Crystal	Space group	Method	Lead of the lowest order, collinear or not, over parallel spins [meV per magnetic atom]
FeReN2	P-6m2	r2SCAN	0.0
delafossite silver chromite	-	r²SCAN+U	4
Mn4PbSb3	P63/mmc	r2SCAN	0.0
Co3Fe3O8	C2/m	r2SCAN	251
Fe₂Ga₂GeN₅	C2	r2SCAN	185
FeSbO₄ (iron antimonate)	Cm	r²SCAN+U	75
Li₃Mn₄O₇	R3	r2SCAN	26
Cu3Au-type Mn₃Ge	-	r2SCAN	239